Crystal	Symmetry	Case	Theory	Remark	Result
otherwise hydrogen-covered germanium (110) face	-	band of the antisymmetric Si-H stretch of SiH3 bonded to Ge (2 modes per cell) at the reacting site after the step SiH4(g) → SiH3* + H* (at two bonded surface atoms (bare Ge and bare Ge)), lateral cell size 1.4 nm²	r²SCAN+rVV10	not checked against measurements; this method's intensities are noisy on Si and Ge, and weak ones by twofold or more; the product may have lower forms	infrared intensity I⊥ (per cell, field perpendicular to the surface plane) 0.1 km/mol
bare Rh(111) surface	-	C atom (in CO; bonded to O, and to 3 Rh of the surface) of the adsorbed product of the step CoCp(CO)2 → Co(C5H5)(CO)* + CO*, coverage = 1.01/nm2	PBEsol ΔSCF on r²SCAN+rVV10 geometries	its lab check passed, but had no case like this; the product may have lower forms	C 1s XPS peak position on a Fermi-referenced binding-energy scale calibrated with one measured line 285.43 eV
reaction of aqueous HCl with Ga(OH)2(H2O)-OSn(OH)3 (a model cluster for oxides of In, Ga, Zn or Sn, including IGZO and ITO) that breaks the Ga-O bond	-	explicit solvation by 3 extra waters, 1 molar etchant in preassociated form, bond from metal to entering group formed first	LC-ωPBE-D3(BJ)/SMD//B3LYP-D4	this method missed its lab check; includes the metal's uptake of water; the metal may hold too few waters; forms with a further bridge, which can be much lower, were left out	complexation free energy at 25 °C (reactant complex minus separated reactants) -87.1 kJ mol⁻¹; Gibbs free energy of the first transition state (Ga-Cl bond formation and H transfer) relative to the separated reactants at 25 °C -76.7 kJ mol⁻¹; ΔG(INT) relative to isolated reactants (bond unbroken, new metal-bound group other than H₂O, T = 25 °C) -99.4 kJ mol⁻¹; G_rel of the product complex (25 °C, reference: infinitely separated reactants) -97.7 kJ mol⁻¹
the gas-phase ligand exchange NbI5 + SiH3N(CH3)2 → Nb(N(CH3)2)I4 + SiH3I	-	-	ωB97X-D3(BJ)	-	activation entropy ΔS‡ at 298 K and 1 bar for the singlet pathway from isolated reactants -214.7 J/(mol K); ΔZPE‡ (singlet, relative to separated reactants) 8.6 kJ mol⁻¹
rhombohedral LiTaO3	R3c	LiNbO3 structure, sheared on the (01-12) plane in the [01-1-1] direction, all other stresses zero	DFT-PBEsol	-	shear force per unit deformed area at 1.4% shear strain 1.12 GPa; shear force per unit deformed area at 3.5% shear strain 2.77 GPa; shear force per unit deformed area at 7% shear strain 5.40 GPa; shear force per unit deformed area at 10.5% shear strain 7.81 GPa; shear force per unit deformed area at 12.2% shear strain 8.91 GPa; shear force per unit deformed area at 14% shear strain 9.79 GPa
a-HfO2 (6.7 OH/nm²)	-	reaction O-H* + Ru(dmbd)(CO)3 → O-Ru(CO)3(dmbd·H)* (Ru(dmbd)(CO)3 = tricarbonyl(2,3-dimethylbutadiene)ruthenium), lateral cell area: 1.19 nm²	ωB97M-V//r²SCAN+rVV10	not checked against measurements; one patch of a glass that a learned potential made	ΔE, separated reactants → adsorbed products, annealed surface 0.00 eV
gas-phase protolysis Ru(C2H5)Cp(CO)2 + H2O2 → Ru(OOH)Cp(CO)2 + C2H6	-	-	transition-state theory with Eckart tunneling on r²SCAN-D4//ωB97X-D3(BJ)	the same calculation in ωB97M-V missed its lab check on rates	log₁₀ of the rate coefficient in cm³ molecule⁻¹ s⁻¹ at 100 °C in the high-pressure limit -37.3; log₁₀ of the rate coefficient in cm³ molecule⁻¹ s⁻¹ at 200 °C in the high-pressure limit -32.5; log₁₀ of the rate coefficient in cm³ molecule⁻¹ s⁻¹ at 300 °C in the high-pressure limit -29.4; log₁₀ of the rate coefficient in cm³ molecule⁻¹ s⁻¹ at 400 °C in the high-pressure limit -27.1
CHF2CFCF3⁺ + F dissociation pathway of isolated CF3CF2CHF2⁺	-	parent molecule: 1,1,1,2,2,3,3-heptafluoropropane	ωB97M-V//ωB97X-D3(BJ)	not checked against measurements	dissociation energy at 0 K 2.90 eV
freestanding (01-12)-oriented α-Al2O3 (corundum structure, R-3c) film 3 cation layers thick	-	hkl relative to a 4.8 Å × 4.8 Å × 13.0 Å cell, unpassivated	r²SCAN+rVV10	not checked against measurements	mean bond distance from O to its 2 nearest-neighbor cations at the surface where the vacuum level is higher 1.71 angstrom; mean QTAIM charge of O coordinated by 2 cations at the surface with the higher vacuum level -1.61 e; mean bond distance from O to its 3 nearest-neighbor cations at the surface where the vacuum level is higher 1.81 angstrom; mean QTAIM charge of O coordinated by 3 cations at the surface with the higher vacuum level -1.66 e
adsorbed BH2OC(CH3)(CHC(CH3)(O)) on Ir(111)	-	-	RPBE//rev-vdW-DF2	the same calculation in rev-vdW-DF2 missed its lab check; some starts fell apart, so it may be short-lived	chemisorption or physisorption energy (negative if bound) -0.09 eV; formation energy referenced to gas-phase BH3, H2O, CH4 and H2 4.55 eV
gaseous Ir(PF3)4	-	name: tetrakis(trifluorophosphine)iridium	r²SCAN-D4//ωB97X-D3(BJ)	not checked against measurements	IP_vert 8.04 eV; adiabatic ionisation energy 7.06 eV; vertical electron affinity (VEA) 2.71 eV; EA_adiab 3.88 eV; anion vertical electron detachment energy (VEDE) 4.70 eV
peracetic acid oxidation of the Ge-H bond of GeF3-H in water	-	stepwise oxidation mechanism, 3 additional explicit waters, etchant concentration 1 mol/L	ωB97M-V/SMD//B3LYP-D4	this method missed its lab check	ΔE_elec of the reactant complex vs. separated reactants -17.6 kJ mol⁻¹; electronic energy of the first intermediate (adduct) relative to the separated reactants -51.1 kJ mol⁻¹; ΔE‡_elec (separated reactants → TS2, Ge–O bond formation) -28.4 kJ mol⁻¹; electronic energy ΔE of intermediate 2 (adduct) referenced to the free reactants -45.8 kJ mol⁻¹; electronic energy change from the isolated reactants to the product complex -463.3 kJ mol⁻¹
otherwise H-covered Si0.5Ge0.5(001)-2×1, strained to the lattice of Si (−2.0%)	-	reaction Si2H6(g) → SiH3* + SiH3* (dissociative adsorption) at the two atoms of one dimer (bare Si and bare Si), 2.36 nm² cell	RPBE//r²SCAN+rVV10	r2SCAN+rVV10 missed its lab check on barriers; a lower path may exist; one random arrangement of the alloy	Ea from the adsorbed state 0.65 eV; energy of the transition state above the separated reactants 0.81 eV; ΔE‡_rev 2.60 eV; overall activation energy, largest rise from any state to a later one 0.81 eV
free pair of neutral germanium and mercury atoms	-	lowest state found, referenced to the free atoms	scalar-relativistic LDA	not checked against measurements	interaction energy at a separation of 0.35 Å 8816.2 eV; interaction energy at a separation of 0.4 Å 6058.2 eV; interaction energy at a separation of 0.45 Å 4279.8 eV; interaction energy at a separation of 0.5 Å 3059.4 eV; interaction energy at a separation of 0.6 Å 1607.3 eV; interaction energy at a separation of 0.7 Å 905.3 eV
thermal ALD of NiSi on Ni/Si-terminated NiSi(111) from Ni(dmap)2, then SiH2Cl2	-	doses: 10 Pa for 2 s then 100 Pa for 10 s, with 5 s purges, dmap: 1-dimethylamino-2-propoxide	a mean-field microkinetic model on r²SCAN+rVV10//rev-vdW-DF2 (worse than guessing on published processes)	this model missed its lab check; the precursor already loosens a ligand as it lands; the model has no sink for the precursor's carbon, so any that stays limits growth; saturation is unsure, as dense layers rebuild the surface; no growth of NiSi, with solid C favoured; that may be false, as this functional puts deposition too far uphill; not yet steady	net growth per cycle (GPC) of Ni at 200 °C 0.0083 atoms/nm²; net growth per cycle (GPC) of Si at 200 °C 0.011 atoms/nm²; net growth per cycle (GPC) of Ni at 300 °C 0.00 atoms/nm²; net growth per cycle (GPC) of Si at 300 °C 0.00 atoms/nm²; net growth per cycle (GPC) of Ni at 400 °C 0.0093 atoms/nm²; net growth per cycle (GPC) of Si at 400 °C 0.017 atoms/nm²
CoSi2	-	A-type step on the (111) surface, fluorite structure, unreconstructed, terrace ending in a whole Si-Co-Si layer, one layer high, from the vicinal (335) surface with terraces 11.9 Å wide, second lowest-energy edge termination in PBEsol at midway chemical potentials, whose least coordinated atom is Si with 5 neighbours, stoichiometric, mean over the Co atoms with 7 neighbours within 2.76 Å	DFT-PBEsol	-	displacement u⊥ from the bulk lattice site (normal to the vicinal plane, positive outwards) 0.01 angstrom; mean bond-length relaxation (d − d_bulk)/d_bulk -0.6 %; centre of gravity of the occupied d states referenced to the Fermi energy -2.21 eV
the reaction Mo(CO)3* → Mo(CO)2* + CO* on Mo(111)	-	-	harmonic transition-state theory on rev-vdW-DF2	this method missed its lab check on barriers	log10 of the rate constant of the forward reaction in s⁻¹ at 200 °C 9.7; log10 of the rate constant of the forward reaction in s⁻¹ at 300 °C 9.8; log10 of the rate constant of the forward reaction in s⁻¹ at 400 °C 10.0; lg(k_rev/s⁻¹) at 300 °C, site-normalised, unit coverages 10.5
orthorhombic SrZnSb2	Pnma	crystal structure from r²SCAN, cell edges b, c, a in order of increasing length	PBEsol + Boltzmann transport with a constant mean free path	not checked against measurements; without dispersion, so weakly bound layers or chains may lie too far apart; its Fermi surface is small, so slight doping could change this greatly	[ρ(B) − ρ(0)]/ρ(0) (orbital, B ⊥ J, mean of three axes, Bλ = 100 T nm) 7.7 %; [ρ(B) − ρ(0)]/ρ(0) (orbital, B ⊥ J, mean of three axes, Bλ = 1000 T nm) 210 %; relative resistivity change from orbital motion in a longitudinal magnetic field, averaged over three axes at Bℓ = 100 T nm 1.3 %; relative resistivity change from orbital motion in a longitudinal magnetic field, averaged over three axes at Bℓ = 1000 T nm 15 %
one CO2 molecule on free-standing monolayer h-BN with a ten-atom hole (two fused rings) whose 8 rim atoms each carry one H	-	the relaxed defect's two sides differ, and one is called the upper, in its physisorption well on the upper side	HSE06-D3(BJ) on r²SCAN+rVV10 geometries	-	computed occupied–unoccupied gap at the Brillouin-zone centre (94-atom periodic sheet) 5.58 eV
reactant complex of the gas-phase reaction Si(OCH3)3(CH2CH2CH3) + Si(O)(OSiH3)2 → Si(OCH3)(OSiH3)2(OSi(OCH3)2(CH2CH2CH3))	-	singlet; second reactant: a molecular model of a silanone, which is an Si=O; surface modeled: silica	ωB97X-D3(BJ)	-	ΔS with respect to the free reactants at 298 K and 1 bar -202.9 J/(mol K); Hirshfeld partial charge summed over the first reactant's atoms 0.33 e
atomic O adsorbed on fluorinated wurtzite ZnO(0001), with 5.6 bridging F per nm²	-	adsorbate loading of 0.92 per nm²	r²SCAN+rVV10	the slab has an unscreened polarization field; a bond of the surface opens	net charge of the adsorbed species by Bader partitioning -0.68 e; shift in the local vacuum level above the surface upon adsorption 0.06 eV; unsigned net spin moment of the adsorbate by Hirshfeld population analysis 0.00 μ_B
pyridine adsorbed on α-cristobalite SiO2(101) with 2.4 OSiMe3 and 2.4 OH per nm²	-	associative (non-dissociative) adsorption at 0.61 nm⁻²	rev-vdW-DF2//r²SCAN+rVV10	not checked against measurements; one of several forms of this termination	E_slab+ads − E_slab − E_ads,free -0.76 eV
amorphous In-Ga-Zn-O (In:Ga:Zn = 5:1:3)	-	In atom (neighbours O at 2.04, 2.04, 2.08 and 2.08 Å; nearest metal Zn at 3.22 Å; 2.37 Å from the defect) at an O vacancy (charge +2; the missing O was bonded to 4 In; nearest metals In at 2.2 Å, In at 2.4 Å, In at 2.4 Å, In at 2.4 Å and Zn at 3.6 Å)	LAK ΔSCF on r²SCAN geometries	not checked against measurements; a learned potential made the glass; without the cell's charged background, about 0.2 eV higher per unit of positive charge	ΔBE(In 3d) relative to the In mean in the defect-free film 0.22 eV
unsupported 6-cation-layer (001) slab cleaved from ferroelectric o-ZrO2 (Pca21)	-	bulk P ∥ c, 1×2 cell, 3 × [F⁻(ads) on the +P face, substitutional F_O on the −P face] per 53 Å² cell	LDA on r²SCAN+rVV10 geometries	not checked against measurements	polymorph energy of the bulk from which the slab was cut, measured from the monoclinic (P21/c) bulk 40.1 meV per cation; vacuum level of the positively polarized surface relative to the negatively polarized surface -0.31 eV